Simulation summary

Ge(100)-(2×1):H (one H per dimer atom) with 6.3 O per nm² adsorbed, periodic surface cell, 1.28 nm² in area by r2SCAN+rVV10 (remark: a rebuilt layer, which a real surface needn't reach; from a provisional projection) → initial-state average ICOHP of the back bonds to Ge left unbroken, for surface Ge that gains 2 added O neighbours -5.22 eV, mean ICOHP per intact Ge–Ge back bond in the modified surface, surface Ge carrying 2 added O -5.32 eV